Simulation summary

With DFT-r2SCAN, we obtain for tetragonal Co<sub>5</sub>Ir<sub>4</sub> [No. 139] a modulus of the Co atomic spin moment with SO coupling of 2.04 μB, a modulus of the Ir atomic spin moment with SO coupling of 0.47 μB and a total spin magnetic moment with spin-orbit coupling of 11.63 μB per formula unit.